Calculated properties

compound  space group  case  experiment  theory  result
In₂AuNi₂  P3m1, no. 156  -  -  PET-OMat-S (machine-learned potential)  shear modulus (Hill average) 32.65 GPa; Young's modulus (Hill average) 88.74 GPa; elastic constant C11 146.2 GPa; elastic constant C12 97.26 GPa; elastic constant C13 64.73 GPa; elastic constant C33 200.1 GPa
Sr₄Ba₂N₃H₃  C2/m, no. 12  +0.5% biaxial strain in the (010) plane  -  HSE03  volume 21 Å³/atom
GeH₃Br  Cmc2₁, no. 36  -  -  HSE06+BSE  binding energy of the lowest direct exciton 1.668 eV; energy of the lowest bright exciton 3.846 eV; refractive index at 589 nm with excitons 1.896
As2O3  R3m  -  As2O3 (porcelain-like): formation enthalpy -156.4 kcal/mol, or -1.356 eV/atom (from crystalline arsenic)  RPA@r²SCAN  energy of formation -1.3 eV/atom